First-principles data

Q: What does r2SCAN molecular dynamics give for the recoil ejection of SiF2 from the surface of SiO₂(0001) (α-quartz) slab with a bare, siloxane-closed surface and 4.9 HF per nm² added (single trajectory, 17.77 eV kick to the whole SiF₂ group along the outward normal (2 Si-O surface bonds, Si 1.34 Å below the topmost atom), 1.44 nm² cell at 0 K, fragment taken as the kicked atoms with the ligands they carried, less any lost on the way) (remark: may be off, as the trajectory didn't conserve energy well)?
A: The magnetic moment within the departing fragment's atomic spheres (at 214.95 fs) is 0.00 μB, the magnetic moment within the departing fragment's atomic spheres (at 267.45 fs) is 0.00 μB and the magnetic moment within the departing fragment's atomic spheres (at 325.45 fs) is 0.00 μB.

Q: What does r2SCAN molecular dynamics give for the recoil ejection of InF from the surface of HF-modified a-InGaZnO₄ (3.4 HF per nm² added to the bare surface) (single trajectory, 13.99 eV kick to the whole InF group along the outward normal (4 In-O surface bonds, In 1.92 Å below the topmost atom), 1.16 nm² cell at 0 K, fragment taken as the kicked atoms with the ligands they carried, less any lost on the way) (remark: a learned potential made the glass)?
A: The magnetic moment within the departing fragment's atomic spheres (at 119.8 fs) is 0.38 μB, the magnetic moment within the departing fragment's atomic spheres (at 157.3 fs) is 0.46 μB and the magnetic moment within the departing fragment's atomic spheres (at 196.3 fs) is 0.36 μB.

Task: estimate the r2SCAN molecular dynamics result for the recoil ejection of HfCl3 from the surface of amorphous HfO₂ after 5.0 per nm² O-to-2 Cl replacements on the bare surface (centre-of-mass kick of 2.429 eV on HfCl₃ along the outward normal, anchored by 1 Hf-O and 2 Hf-Cl bonds, Hf 1.94 Å under the highest atom, 1.19 nm² cell, 0 K, one trajectory, fragment defined as the kicked atoms plus attached ligands, excluding any that came off) (remark: may be off, as the trajectory didn't conserve energy well; a learned potential made the glass).
Answer: magnetic moment within the departing fragment's atomic spheres (at 41.04 fs) 0.00 μB, magnetic moment within the departing fragment's atomic spheres (at 92.04 fs) 0.00 μB, magnetic moment within the departing fragment's atomic spheres (at 152.04 fs) 0.00 μB, magnetic moment within the departing fragment's atomic spheres (at 239.04 fs) 0.00 μB, magnetic moment within the departing fragment's atomic spheres (at 356.03 fs) 0.00 μB and magnetic moment within the departing fragment's atomic spheres (at 500.03 fs) 0.00 μB

Q: What does r2SCAN molecular dynamics give for the recoil ejection of F from the surface of (100) face of silicon, 2×1 reconstructed and covered with one hydrogen per dimer atom, after gaining 3.4 HF units per square nanometer (kick along the outward normal to the F atom, which has 1 F-Si bond to the surface and is outermost, 1.18 nm² cell at 0 K, one trajectory after a recoil of 5.929 eV, the departing fragment being the kicked atoms with any ligands that hung on them, less any that have broken away) (remark: may be off, as the trajectory didn't conserve energy well)?
A: The magnetic moment within the departing fragment's atomic spheres (at 7.23 fs) is 0.00 μB, the magnetic moment within the departing fragment's atomic spheres (at 15.85 fs) is 0.00 μB, the magnetic moment within the departing fragment's atomic spheres (at 29.35 fs) is 0.00 μB and the magnetic moment within the departing fragment's atomic spheres (at 113.35 fs) is 0.05 μB.